According to DFT (r2SCAN), CoNi3Si8 [Cmmm] has a d_max from Co to its first coordination shell of 2.297 Å.
At the DFT (r2SCAN) level, Co6CuAg [Pmm2] shows a d_max from Co to its first coordination shell of 2.801 Å.
According to DFT-PBEsol, Co5Cu [P2/m] (-1.5% biaxial strain in the (010) plane) has a d_max from Co to its first coordination shell of 2.481 Å and a strain along the (010) plane normal of 1.149 %.